First-principles data

orthorhombic SrIn2Se4 (strontium indium selenide) (Cccm) / r2SCAN+rVV10 shifted to the HSE06 gap / refractive index at 589 nm (along a): 2.89 / refractive index at 589 nm (along b): 2.62 / refractive index at 589 nm (along c): 2.61